Simulation summary

Within r2SCAN+rVV10, fcc Pt(111) deposited on hexagonal WN(0001) is found to have a work of separation (WoS) of 7.14 J m⁻², a shortest nearest-neighbor distance across the interface of 2.67 Å and a contact potential difference of 0.48 eV.
tetragonal WSi2(110) deposited on hexagonal BN(0001) was studied in r2SCAN+rVV10, where its shortest nearest-neighbor distance across the interface equals 3.41 Å and its interfacial dipole energy equals 0.65 eV.
Within r2SCAN+rVV10 with HSE06 band edges, orthorhombic Cu2CdGeS4(010) contacted by cubic La(111) (remark: this method failed a lab check: a barrier's change between two metals on one substrate) is found to have a φ_Bn of 0.42 eV and a φ_Bp of 1.27 eV.
Within r2SCAN+rVV10 with HSE06 band edges, I4/mcm BaTe2(112) on R3m BaTiO3(11-20) is found to have a valence band offset of BaTe2 with respect to BaTiO3 of 3.03 eV and a conduction band offset of BaTe2 with respect to BaTiO3 of 0.44 eV.
Within r²SCAN, the LaPd5/diamond(110) metal-semiconductor junction is found to have an interface energy per unit area of 4.27 J m⁻².
Within r2SCAN with HSE06 band edges, crystalline Pd on amorphous ZrO2 with 7 O/nm² between them (remark: a learned potential made the glass; doubtful) is found to have a φ_Bp of 1.858 eV.
AgMg(110) on molybdenum disilicide-type MoSi2(001) was studied in r2SCAN+rVV10, where its interfacial cleavage energy equals 2.16 J m⁻², its work of adhesion (capped at twice the metal surface energy) equals 2.16 J m⁻², its angle of contact equals 12 degrees and its interface distance d_int equals 2.15 Å.
bcc Ta(110) deposited on β-BaCu4S3(021) was studied in r2SCAN+rVV10, where its shortest nearest-neighbor distance across the interface equals 2.40 Å and its interfacial dipole energy equals 1.20 eV.
Within a dielectric-dependent hybrid+SOC, β-AlGaO3/β-Al0.5Ga1.5O3 on β-Ga2O3(010) (remark: this method failed a lab check: barrier for holes) is found to have a valence band offset of β-AlGaO3 with respect to β-Al0.5Ga1.5O3 of -0.078 eV.
Within r2SCAN+rVV10, hexagonal Ta2AlC(0001) deposited on tetragonal SrHBr(001) (remark: this method failed a lab check: work of separation) is found to have a work of separation (WoS) of 0.64 J m⁻².
Within r2SCAN+rVV10, Ag(111) on zircon-type HfSiO4(100) (remark: this method failed a lab check: a work of adhesion's change between two substrates) is found to have an interfacial cleavage energy of 0.67 J m⁻², a work of adhesion (capped at twice the metal surface energy) of 0.67 J m⁻² and an angle of contact of 117 degrees.
Within r2SCAN+rVV10, zircon-type HfSiO4(110) deposited on hexagonal Ti(10-10) (remark: this method missed its lab check) is found to have a zero-frequency relative permittivity of the film in the normal direction of 11.4.
Within r2SCAN+rVV10 with HSE06 band edges, wurtz-kesterite Ag2ZnSiS4(010) on a tetragonal Bi2O2Te(101) substrate is found to have a valence band offset of Ag2ZnSiS4 with respect to Bi2O2Te of -0.95 eV.
the crystalline Ti3Zr/amorphous Al2O3 interface, interfacial oxygen 7 nm⁻² was studied in r2SCAN with HSE06 band edges (remark: a learned potential made the glass; doubtful), where its φ_Bp equals 5.151 eV.
Within dielectric-dependent PBE0, amorphous B0.8La0.2O1.5 deposited on GaN (remark: a learned potential made the glass) is found to have a calculated insulator bandgap E_g of 8.084 eV.
LaSc0.5In0.5O3/LaScO3 on LaSc0.5In0.5O3(001) was studied in a dielectric-dependent hybrid+SOC, where its valence band offset of LaSc0.5In0.5O3 with respect to LaScO3 equals 0.092 eV, its calculated energy gap of LaSc0.5In0.5O3 equals 6.361 eV and its calculated energy gap of LaScO3 equals 6.126 eV.